Q: What does HSEsol give for a neutral S vacancy in CaSO4 in Pmn21 (24-atom cell)?
A: The computed gap between the highest occupied and lowest unoccupied levels is 3.174 eV, the total magnetization of the cell is 6 μB and the maximum local spin moment is 1.692 μB.

Q: What does RPBE give for Au4Pb2AsP2Sb in Cm (remark: doubtful: it includes the strain energy of another functional's geometry)?
A: The energy of mixing ΔE_mix (reference states: Au₄Pb₂P₃Sb and Au₄Pb₂As₃Sb, both in space group Cm) is -2.756 meV per atom.

Task: estimate the PET-OMAD-S (machine-learned potential) result for the (112̄0) TiNbCN surface in P3m1 (5.9 Å film).
Answer: surface energy per unit area 2.47 J/m2

Q: What does PBE give for the (001) MgAl surface in P2/m (22.7 Å film)?
A: The work function φ is 3.35 eV.

Q: What does PBE give for hcp Sc in P6₃/mmc?
A: The lattice parameter a is 3.321 angstrom, the c-axis lattice parameter is 5.162 angstrom, the ρ is 3.029 g/cm^3, the mean nearest-neighbor separation is 3.215 angstrom and the shortest interatomic contact is 3.215 angstrom.
As measured, it has a = 3.31, c = 5.27 Å (293 K) and a density of 2.99 g/cm³ (α, 293 K).

Q: What does EAM (force field) give for CoAuAl3 in P3m1 (remark: without LO-TO splitting)?
A: The maximum zone-center phonon frequency (no LO-TO splitting) is 306 cm^-1.

Task: estimate the PBEsol result for a (100)-oriented slab of Ga₂O₃ (about 12 Å thick).
Answer: lattice parameter a 3.050 angstrom, b-axis length 5.814 angstrom, mean nearest-neighbor separation 1.867 angstrom and z_max − z_min of the atomic positions 10.05 angstrom

Task: estimate the PET-MAD-S 1.6 (machine-learned potential) result for the (010) CoNiGe₂ surface in Pmc2₁ (17.8 Å film).
Answer: surface energy per unit area 2.10 J/m2

Q: What does vdW-DF-cx give for substitutional tin on the silicon site (Sn_Si) in WGeSi in Cmcm (1 in 12) (remark: doubtful: it includes the strain energy of another functional's geometry)?
A: The energy of substitution is 1.77 eV.

Task: estimate the PBE result for the (001) B20 NiSi surface in P2₁3 (6.8 Å film).
Answer: DOS within ~0.2 eV of E_F 0.387 states/eV per atom

Q: What does PBE+D3(BJ) give for HfZrBr₈ in P2?
A: The atomic volume is 32.2 Å³/atom.

Q: What does PBE give for the (010) Hg₂SSe surface in Cm (10.6 Å film)?
A: The ionization potential is 5.41 eV.

Q: What does PBEsol give for substitutional tin on the silicon site (Sn_Si) in HfPdSi in Pnma (1 in 8)?
A: The energy of substitution is 1.50 eV.

Task: estimate the PET-OMat-S (machine-learned potential) result for the (100) surface of In2AlP2Sb in Imm2 (10.5 Å film).
Answer: surface energy per unit area 0.48 J/m2

Q: What does r²SCAN give for the (112̄0) In₂S₃ surface in R3̄ (9.7 Å film) (remark: doubtful: it includes the strain energy of another functional's geometry)?
A: The surface energy per unit area is 0.40 J/m2.

Q: What does PW91 give for the (010) surface of Ni2GeSi in P21/m (6.7 Å film) (remark: doubtful: it includes the strain energy of another functional's geometry)?
A: The surface energy per unit area is 1.58 J/m2.

Task: estimate the r2SCAN+rVV10 result for a (112̄0)-oriented slab of TlBiTe₂ (about 11 Å thick, with Lu for the outermost Bi).
Answer: ionization potential 4.64 eV

Q: What does PBE give for the (001) FeB-type TiB surface (6.8 Å film)?
A: The DOS within ~0.2 eV of E_F is 0.791 states/eV per atom.

Q: What does PBE give for the (10-10) surface of δ′-NbN in P63/mmc (5.2 Å film)?
A: The surface energy per unit area is 2.11 J/m2.

Q: What does revTPSS give for substitutional bismuth on the silicon site (Bi_Si) (next to 3 Ge, 3 Mo, 2 Si and 2 W) in WMo₃Ge₄Si₄ in P4mm (1 in 8)?
A: The DOS within ~0.4 eV of E_F is 0.232 states/eV per atom.

Task: estimate the PBE result for Nb₂WCN₂ in P3m1.
Answer: formation energy per atom -0.76 eV per atom

Task: estimate the PBEsol result for the (010) surface of SrCl2 in Pnnm (13.3 Å film).
Answer: mean nearest-neighbor separation 2.832 angstrom, film thickness (nucleus to nucleus) 12.21 angstrom and shortest interatomic contact 2.788 angstrom

Task: estimate the PBE result for the (112̄0) Hf₃N₂ surface in R3m (4.8 Å film).
Answer: mean nearest-neighbor separation 2.098 angstrom, film thickness (nucleus to nucleus) 3.212 angstrom and shortest interatomic contact 1.997 angstrom

Task: estimate the PBEsol result for ZrGeSi₄N₈ in Pm.
Answer: formation energy per atom -0.98 eV per atom